Calculated properties

Compound, Space group, System, Theory, Remark, Result
WC-type HfS, P-6m2, +2.4% biaxial strain in the (11-20) plane, r2SCAN, -, strain normal to the (11-20) plane -1.708 %
trigonal Ti3S4Se2, P3m1, -, r2SCAN+D3(BJ), -, density 3.972 g/cm³; mean distance to the nearest neighbour 2.442 Å; lattice constant a 3.441 Å; lattice constant c 17.52 Å; mean distance from the Ti site to its 6 nearest neighbours 2.459 Å
Y6Al2C, Fm-3m, on the lattice of Y6Al2O, SCAN+rVV10, -, calculated band gap 0.0 eV
trigonal Hf3SSe2Te3, P3m1, -3% biaxial strain in the (0001) plane, MN12-SX, -, density of states within about 0.2 eV of the Fermi level 0.135 states/eV per atom
tetragonal Cs2PoBrCl5, I4mm, -, PBEsol, -, bulk modulus 10 GPa
tetragonal NiGaGe, P4/nmm, -, MACE-MPA-0 (machine-learned potential), -, bulk modulus 96 GPa
tetragonal ordered YTiSn0.75Ge0.25, I4mm, -, PET-OMat-S (machine-learned potential), -, volume 23 Å³/atom
Sc3GaO, Pm-3m, -, r2SCAN-L, -, density of states within about 0.2 eV of the Fermi level 0.626 states/eV per atom
ZrTe, P4/nmm, "+2.4% biaxial strain in the (001) plane, other dimensions held", r2SCAN+D3(BJ), doubtful, lowest optical phonon at the zone centre (negative if imaginary) 29.81 cm⁻¹
GaBP2, P3m1, +2% uniaxial strain along [1-100], r2SCAN, -, volume 16 Å³/atom
monoclinic NbSn2PtTe8, P2/m, -, r2SCAN, doubtful: it includes the strain energy of another functional's geometry, formation energy -0.3 eV/atom
tetragonal ZrV2N, P4/nmm, -, LDA+SOC, -, density of states within about 0.2 eV of the Fermi level 0.850 states/eV per atom
tetragonal SrNb2Ir2, I4/mmm, -, r2SCAN, -, formation energy -0.5 eV/atom
tetragonal CaNiAlSi2, I-4m2, on the lattice of CaPdAlSi2, MACE-MPA-0 (machine-learned potential), -, lowest optical phonon at the zone centre (negative if imaginary) 66.42 cm⁻¹
trigonal Li2RhO2F, P-3m1, -, optB88-vdW, -, formation energy -2.1 eV/atom
monoclinic ordered Ga0.25Al0.75P0.75Sb0.25, Cm, -2% uniaxial strain along [010], LDA, -, volume 22 Å³/atom
orthorhombic Li4CuNBrCl, Imm2, -, PBEsol, -, volume 16 Å³/atom
orthorhombic TiPt4Al, Cmmm, -, PBEsol, without LO-TO splitting, highest zone-center phonon 361 cm-1
trigonal LuAu2AgGa2, P-3m1, -, HSE06, -, calculated band gap 0.0 eV
HgCd3STe3, P3m1, -, Stillinger-Weber (force field), without LO-TO splitting, highest zone-center phonon 334 cm-1
orthorhombic ordered Ba0.75Ca0.25S, Cmmm, -, SevenNet-l3i5 (machine-learned potential), -, shear modulus (Hill average) 21.76 GPa; Young's modulus (Hill average) 55.99 GPa; highest zone-centre vibration of the computed cell 234.2 cm⁻¹; Poisson's ratio (Hill average) 0.286; longitudinal speed of sound in a polycrystal 4.335 km/s; transverse speed of sound in a polycrystal 2.372 km/s
trigonal In5GaAs3Sb3, P3m1, -, HSE06, -, calculated band gap 0.0 eV
cubic NbPt3, Pm-3m, -, r2SCAN, -, elastic constant C44 81.65 GPa; Poisson's ratio (Hill average) 0.371; longitudinal speed of sound in a polycrystal 4.563 km/s; transverse speed of sound in a polycrystal 2.068 km/s; elastic Debye temperature 277.2 K
Ba3Bi2Se6, R-3m, -, r2SCAN+rVV10, -, lowest optical phonon at the zone centre (negative if imaginary) 20.32 cm⁻¹
monoclinic ordered Ta5Mo0.5W0.5, C2/m, +1.5% biaxial strain in the (001) plane, HSE06, -, calculated band gap 0.0 eV
Ti2Al, Immm, -, PBEsol, -, "density of states within about 0.2 eV of the Fermi level 0.779 states/eV per atom; mean Fermi velocity 2.551 10⁵ m/s; Drude plasma energy (mean over directions) 3.334 eV; resistivity times mean free path, ρλ (mean over directions) 16.82 10⁻¹⁶ Ω m²"
FeB-type LaSi, -, -, r2SCAN+rVV10, -, density of states within about 0.2 eV of the Fermi level 0.807 states/eV per atom
Au4SnSiBi4, Pm, -, PET-MAD-S 1.6 (machine-learned potential), -, volume 26 Å³/atom
trigonal Ga4B2As3Sb3, P3m1, +1.5% biaxial strain in the (0001) plane, PBEsol+D3(BJ), -, "energy relative to the unstrained cell 3.871 meV/atom; mean in-plane stress, positive in tension 1.978 GPa"
rhombohedral ordered Mg0.4Cd0.6S, R3m, +1.5% biaxial strain in the (0001) plane, PBEsol, without LO-TO splitting, highest zone-center phonon 376 cm-1
monoclinic ordered SrMgAuSi1.5Ge0.5, C2, -, AM05, -, calculated band gap 0.0 eV
tetragonal ordered Cs0.5Li0.5Cl, P4/nmm, -, LDA, -, formation energy -2.2 eV/atom